Q: What does PET-MAD-S 1.6 (machine-learned potential) give for PbSnTe2 (P4/mmm, tetragonal)?
A: The formation energy referenced to the Fm-3m phases of PbTe and SnTe is 5.737 meV/atom.

Q: What does WC give for PbSn3Te4 (Pm-3m, cubic)?
A: The formation energy referenced to the Fm-3m phases of PbTe and SnTe is 4.697 meV/atom.